Within HISS, N on O's site next to a vacancy of O in InGaZnO4 [P2/m] (with its cations ordered, on the O site with 2 Ga + 2 Zn neighbours at a mean 2.03 Å and the O site with 3 In + 1 Zn neighbours at a mean 2.12 Å, net spin 1 μB at charge +2 and 0 μB at charge +1, in a metastable form at charge +1) (remark: the pair isn't bound at some charges; this method missed its lab check) is found to have a (2+/1+) thermodynamic transition level above the valence band edge of 2.17 eV and a (2+/1+) thermodynamic transition level below the conduction band edge of 1.87 eV.